First-principles data

| formula | space group | case | method | E_surf [J/m2] |
|---|---|---|---|---|
| (001) TlAsO4 surface | I4_1/a | - | r²SCAN+rVV10 | 0.75 |
| V3Re | Fm-3m | (110) surface | DFT (r2SCAN) | 3.08 |
| BaHgIn | Imm2 | (011) surface | DFT (r2SCAN) | 0.47 |
| (111) Pt5HgP surface | P4/mmm | - | DFT (r2SCAN) | 1.32 |
| (100) tetragonal Sr2CaWO6 surface | - | - | DFT (r2SCAN) | 1.13 |
| (111) LuCd4O(BO3)3 surface | Cm | - | DFT (r2SCAN) | 0.85 |
| (123) AgCuHgGeTe4 surface | I-4 | - | DFT (r2SCAN) | 0.34 |
| (01-11) Ba3O2Cl surface | P-3m1 | - | DFT (r2SCAN) | 0.33 |
| (301) As2S5 surface | Fdd2 | - | r²SCAN+rVV10 | 0.12 |
| (10-1) Ta6Nb5 surface | C2/m | - | r²SCAN+rVV10 | 2.89 |
| (10-17) Zn3Al2Te6 surface | R3 | - | r²SCAN+rVV10 | 0.54 |
| (011) BaY4Si5O17 surface | P2_1/m | - | DFT (r2SCAN) | 1.32 |
| (011) MnFeCo6 surface | Amm2 | - | DFT (r2SCAN) | 2.63 |
| KBa4O5 | Immm | (010) surface | r²SCAN+rVV10 | 0.53 |
| (210) RhIrB surface | Pnma | - | DFT (r2SCAN) | 2.14 |
| (010) La4CoSn surface | C2/m | - | DFT (r2SCAN) | 0.71 |